Simulation summary

At the G0W0+BSE level, BaGe$_{2}$O$_{3}$ (C2/c, monoclinic) (at 2 GPa) shows a median optical transition energy of 6.204 eV.
At the r2SCAN+SOC level, TaNbPd6 (P-6m2) (+2% biaxial strain in the (11-20) plane, other dimensions held) shows a DOS near E$_{F}$ (about ±0.2 eV) of 0.496 states/eV per atom.
According to Hartree-Fock, TlHF$_{2}$ (P6$_{3}$/mmc, hexagonal) has a Hill-averaged shear modulus G$_{H}$ of 3.41 GPa, an aggregate Young's modulus Y (VRH) of 9.52 GPa, an elastic stiffness c11 of 20.78 GPa, an elastic stiffness c12 of 11.71 GPa and an elastic stiffness c13 of 11.56 GPa.
According to DFT-PBEsol, SrPb$_{4}$Te$_{2}$Se$_{3}$ (Cm, monoclinic) has an E$_{f}$ of -0.74 eV atom⁻¹.